Calculated properties

PdOsSb$_6$ (Pn$\bar{3}$, #201), elements: Os and Pd by r2SCAN -> minimum Os/Pd site-exchange energy 0.32 eV